Computed values

rhombohedral YOI (R$\bar{3}$m, rhombohedral) by DD-r2SCANH → calculated band gap 3.9 eV
tetragonal Si$_3$Ge$_7$ (I$\bar{4}$m2, tetragonal), +2.4% axial strain along [100] at fixed cross-section by DFT-r2SCAN → calculated band gap 0.4 eV
rhombohedral Ba$_2$SrTa$_2$O$_8$ (R$\bar{3}$m, rhombohedral), in the unit cell of Ba$_2$SrV$_2$O$_8$ by DFT-HSE06 → calculated band gap 6.2 eV
PtNi2Al4 (R-3m) by DFT-r2SCAN → calculated band gap 0.0 eV
Zr3Ti3Sn2Ge (P-62m) by r2SCAN-L → calculated band gap 0.0 eV
tetragonal InAu$_2$Sb (P4/mmm, tetragonal), +1% uniaxial deformation along [100] by DFT-HSE06 → calculated band gap 0.0 eV
CoNi2Sn3 (P-3m1), on the lattice of CoNi2Al3 by AM05 → calculated band gap 0.0 eV
rhombohedral InBi$_2$Te$_4$ (R$\bar{3}$m, rhombohedral), R$\bar{3}$m configuration, 40% heteroatomic pairs by rev-vdW-DF2 → calculated band gap 0.0 eV